{"compound": "gaseous TaF5(CO)", "system": "name: carbonylpentafluorotantalum", "method": "binary-encounter-Bethe (BEB) theory on Hartree-Fock orbitals with an ωB97M-V threshold", "remark": "not checked against measurements; its ionization threshold is unsure", "total cross section for ionization by electron impact at 15 eV [Å²]": 0.0166, "total cross section for ionization by electron impact at 20 eV [Å²]": 0.517}
{"compound": "gaseous MoOF4", "system": "name: tetrafluorooxomolybdenum", "method": "binary-encounter-Bethe (BEB) theory on G0W0 levels//ωB97X-D3(BJ)", "remark": "not checked against measurements", "total cross section for ionization by electron impact at 15 eV [Å²]": 0.0243, "total cross section for ionization by electron impact at 20 eV [Å²]": 1.35, "total cross section for ionization by electron impact at 30 eV [Å²]": 4.36, "total cross section for ionization by electron impact at 50 eV [Å²]": 7.63, "total cross section for ionization by electron impact at 70 eV [Å²]": 9.08, "total cross section for ionization by electron impact at 100 eV [Å²]": 9.81}